First-principles data

| Formula | Space group | Functional | Remark | Result |
|---|---|---|---|---|
| Nd3AgSiS7 | P63 | HSE06 | 4f levels left out | computed minimum direct band gap 2.78 eV |
| Li3BaZn2 | Cmcm | r2SCAN | - | V/N 24 Å^3/atom |